First-principles data

| formula | system | theory | remark | log10 of the fractional coverage of physisorbed or chemisorbed intact molecules in equilibrium with the gas at 250 °C, not counting reactions |
|---|---|---|---|---|
| amorphous HfO2 surface bearing 6.7 OH groups per nm² | (cyclopentadienyl)tris(dimethylamido)hafnium adsorbed on a full inhibitor layer of octylphosphonic acid (bound by OctPO3H2 + OH* → PC8H17O3* + H* + H2O; 5.0 per nm²), less one molecule per cell,, 1.19 nm² cell, gas at 10 Pa | transition-state theory on HSE06-D3(BJ)//r²SCAN+rVV10 | not checked against measurements; one patch of a glass that a learned potential made; the reference layer relaxed to a lower form; with estimated vibrations | -9.0 |